DFT results

MACE-MPA-0 (machine-learned potential) gives copper indium oxide (CuInO<sub>2</sub>) (P3m1) (under biaxial strain of -0.75% in the (0001) plane) an energy difference ΔE with respect to the unstrained lattice of 0.998 meV atom⁻¹ and an avg. in-plane stress (+ = tension) of -1.479 GPa. DFT (PBE) gives K<sub>2</sub>Sn<sub>2</sub>Se<sub>5</sub> (C2/c) a m<sub>e</sub>* of 0.45 m₀. DFT (PBE) gives SnGeSi<sub>6</sub> (Cm) an atomic volume of 23 Å³/atom. r2SCAN+rVV10 gives ZnSnO<sub>2</sub> (P4mm) (remark: doubtful: it includes the strain energy of another functional's geometry) a ΔH<sub>f</sub> of -1.3 eV/atom. PET-OMat-S (machine-learned potential) gives iron thiogallate (FeGa<sub>2</sub>S<sub>4</sub>) (P-42m) (remark: not the ground state) a lowest optical phonon frequency at Γ (imaginary shown as negative) of 94.89 cm-1. PBE+D3(BJ) predicts that VSnS<sub>4</sub> (P3m1) (biaxially strained by -2.25% in the (0001) plane, cell otherwise fixed) has a magnetic moment of 0.2 μB/atom. DFT (PBEsol) gives TiSn<sub>2</sub>HfO<sub>8</sub> (P-1) an atomic volume of 12 Å³/atom. SCAN gives rhombohedral antimony (R-3m) (remark: doubtful) a density of states within about 0.2 eV of the Fermi energy of 0.059 states/eV per atom. DFT (PBE) predicts that ZrSi<sub>2</sub>O<sub>6</sub> (C222) (under biaxial strain of +4.5% in the (001) plane) has an avg. in-plane stress (+ = tension) of 4.444 GPa. MEAM (force field) predicts that Fe<sub>5</sub>Co<sub>2</sub>Ni<sub>3</sub> (P2/m) has an atomic volume of 11 Å³/atom. PET-OMat-S (machine-learned potential) predicts that GdNi2Si2 (I4/mmm) has an atomic volume of 15 Å³/atom. RPBE predicts that HfNbCN (C2) has a density of states within about 0.4 eV of the Fermi energy of 0.318 states/eV per atom. DFT (PBEsol) predicts that LaBiAl<sub>2</sub>O<sub>6</sub> (I-42m) has a lowest optical phonon frequency at Γ (imaginary shown as negative) of -123.1 cm-1. DFT (PBEsol) predicts that TaWN2 (Cm) has a density of states within about 0.2 eV of the Fermi energy of 0.536 states/eV per atom. DFT (PBEsol) gives half-Heusler NbCoSb (F-43m) (+2.4% biaxial strain in the (001) plane) a calculated bandgap of 0.0 eV. DFT (PBEsol) gives Ba<sub>2</sub>ZrSnO<sub>6</sub> (Fm-3m) an atomic volume of 14 Å³/atom.